Compound, Space group, System, Method, Remark, Result
α-GaN, -, "Sn–Zn defect pair (SnGa–ZnGa), in the q = 0 charge state", DFT (r2SCAN), such values missed their lab check, "initial-state shift in N 1s core-electron binding energy (ΔCEBE) from its perfect-crystal value, for a single atom 1.2 Å from the defect center 0.00 eV; initial-state shift in N 1s core-electron binding energy (ΔCEBE) from its perfect-crystal value, for a single atom 2.2 Å from the defect center 0.41 eV; initial-state N 1s core-level binding-energy shift relative to the perfect crystal, averaged over 2 atoms 2.5 Å from the defect center -0.47 eV; initial-state N 1s core-level binding-energy shift relative to the perfect crystal, averaged over 2 atoms 3.2 Å from the defect center 0.44 eV; initial-state shift in N 1s core-electron binding energy (ΔCEBE) from its perfect-crystal value, for a single atom 3.4 Å from the defect center -0.53 eV; initial-state shift in N 1s core-electron binding energy (ΔCEBE) from its perfect-crystal value, for a single atom 4.6 Å from the defect center 0.22 eV"
wurtzite AlN, "P6₃mc, no. 186", "Si–Y defect pair (SiAl–YAl), in the q = -1 charge state", DFT (r2SCAN), such values missed their lab check, "initial-state shift in N 1s core-electron binding energy (ΔCEBE) from its perfect-crystal value, for a single atom 1.5 Å from the defect center -0.82 eV; N 1s XPS BE shift vs. pristine bulk in the initial-state approximation (single atom 2.6 Å from the defect centre, 4th highest in value of 4 environments at this distance) -1.25 eV; initial-state N 1s core-level binding energy shift relative to pristine bulk for an atom 2.6 Å from the defect center (3rd highest value among 4 inequivalent site types at that distance) -0.84 eV; nitrogen 1s initial-state chemical shift in binding energy, referenced to the perfect lattice, for the atom with the 2nd highest value among 4 distinct kinds lying 2.6 Å from the centre of the defect -0.47 eV; N 1s binding energy shift from the defect-free crystal in the initial-state approximation, for one atom 2.6 Å from the defect centre (highest value of 4 site types at this distance) -0.10 eV; initial-state shift in N 1s core-electron binding energy (ΔCEBE) from its perfect-crystal value, for a single atom 3.3 Å from the defect center 0.05 eV"